Computed values

When hole carriers in Ba3SrY2Sb2O12 [R3, rhombohedral] is calculated with r2SCAN + SOC, the maximum PF/τ at 300 K is 29 ×10¹⁰ W/(m K² s), the maximum PF/τ at 600 K is 42 ×10¹⁰ W/(m K² s) and the maximum PF/τ at 900 K is 47 ×10¹⁰ W/(m K² s). When hole carriers in WSe2 [P63mc, hexagonal] is calculated with r2SCAN + SOC (remark: The undoped crystal's own electrons and holes change the coefficient by 10 μV/K or more up to 10¹⁸ per cm³ at 900 K, and the second set's often at heavier doping and lower temperature too. Those values hang on the gap, and on giving electrons and holes the same relaxation time. r2SCAN usually makes a gap too narrow. HSE06 gives these bands a gap of 1.46 eV), the maximum PF/τ at 300 K is 9.0 ×10¹⁰ W/(m K² s), the maximum PF/τ at 600 K is 23 ×10¹⁰ W/(m K² s) and the maximum PF/τ at 900 K is 37 ×10¹⁰ W/(m K² s). When negative charge carriers (e⁻) in hexagonal GeSb4Te7 [P-3m1, trigonal] is calculated with HSE06 + SOC, the maximum PF/τ at 300 K with a Seebeck coefficient of at least 100 μV/K in magnitude is 2.1 ×10¹⁰ W/(m K² s). We ran r2SCAN + SOC on hole carriers in MgSeO4 [Pnma, orthorhombic] and found that its maximum PF/τ at 600 K is 22 ×10¹⁰ W/(m K² s) and its maximum PF/τ at 900 K is 25 ×10¹⁰ W/(m K² s). When negative charge carriers (e⁻) in Bi2GeO5 [C2/c, monoclinic] is calculated with HSE06 + SOC, the maximum PF/τ at 900 K is 13 ×10¹⁰ W/(m K² s). We ran r2SCAN + SOC on hole carriers in matsubaraite (Sr4Ti5Si4O22) [C2/m, monoclinic] (remark: The holes are so heavy that they may hop rather than move in bands, which the calculation assumes) and found that its maximum PF/τ at 900 K is 5.1 ×10¹⁰ W/(m K² s). When holes in La4YN5 [I4] is calculated with HSE06 + SOC, the maximum PF/τ at 300 K is 17 ×10¹⁰ W/(m K² s), the maximum PF/τ at 600 K is 42 ×10¹⁰ W/(m K² s) and the maximum PF/τ at 900 K is 68 ×10¹⁰ W/(m K² s). We ran HSE06 + SOC on negative charge carriers (e⁻) in SnGeTe2 [Pnma, orthorhombic] and found that its maximum PF/τ at 300 K is 8.7 ×10¹⁰ W/(m K² s), its maximum PF/τ at 600 K is 29 ×10¹⁰ W/(m K² s) and its maximum PF/τ at 900 K is 54 ×10¹⁰ W/(m K² s). We ran r2SCAN + SOC on electrons in Zn3In2S6 [P3m1] (remark: The undoped crystal's own electrons and holes change the coefficient by 10 μV/K or more up to 10¹⁸ per cm³ at 600 K and up to 10¹⁹ at 900 K, and the second set's often at heavier doping and lower temperature too. Those values hang on the gap, and on giving electrons and holes the same relaxation time. r2SCAN usually makes a gap too narrow. HSE06 gives these bands a gap of 0.74 eV) and found that its maximum PF/τ at 300 K with a Seebeck coefficient of at least 100 μV/K in magnitude is 1.6 ×10¹⁰ W/(m K² s), its maximum PF/τ at 600 K with a Seebeck coefficient of at least 100 μV/K in magnitude is 3.9 ×10¹⁰ W/(m K² s) and its maximum PF/τ at 900 K with a Seebeck coefficient of at least 100 μV/K in magnitude is 20 ×10¹⁰ W/(m K² s). We ran r2SCAN + SOC on negative charge carriers (e⁻) in W3MoSe8 [P-6m2, hexagonal] (remark: The undoped crystal's own electrons and holes change the coefficient by 10 μV/K or more up to 10¹⁸ per cm³ at 900 K, and the second set's often at heavier doping and lower temperature too. Those values hang on the gap, and on giving electrons and holes the same relaxation time. r2SCAN usually makes a gap too narrow. HSE06 gives these bands a gap of 1.31 eV) and found that its maximum PF/τ at 300 K is 16 ×10¹⁰ W/(m K² s), its maximum PF/τ at 600 K is 33 ×10¹⁰ W/(m K² s) and its maximum PF/τ at 900 K is 51 ×10¹⁰ W/(m K² s). We ran HSE06 + SOC on hole carriers in Pb5I2F8 [R3m, rhombohedral] and found that its maximum PF/τ at 300 K is 3.0 ×10¹⁰ W/(m K² s), its maximum PF/τ at 600 K is 8.7 ×10¹⁰ W/(m K² s) and its maximum PF/τ at 900 K is 16 ×10¹⁰ W/(m K² s). We ran r2SCAN + SOC on hole carriers in TaNiP2 [Pnma, orthorhombic] (remark: The undoped crystal's own electrons and holes change the coefficient by 10 μV/K or more up to 10²¹ per cm³ at 300 K, up to 10²¹ at 600 K and up to 10²¹ at 900 K, and the second set's often at heavier doping and lower temperature too. Those values hang on the overlap, and on giving electrons and holes the same relaxation time. r2SCAN can close a real gap) and found that its maximum PF/τ at 300 K is 1.3 ×10¹⁰ W/(m K² s), its maximum PF/τ at 600 K is 0.98 ×10¹⁰ W/(m K² s) and its maximum PF/τ at 900 K is 0.76 ×10¹⁰ W/(m K² s).